First-principles data

| Formula | System | Method | Remark | Mean polar displacement of Ti along a [Å] | Mean polar displacement of Ti along b [Å] | Mean polar displacement of Ti along c [Å] |
|---|---|---|---|---|---|---|
| a (110) superlattice of perovskite SrTiO3 and SrHfO3 | 1 and 3 cation planes in turn, stress-free, space group P21, pseudocubic axes a ≤ b | DFT (PBEsol) | not checked against measurements; omits the quantum motion that keeps real SrTiO3 non-polar | 0.000 | 0.000 | 0.166 |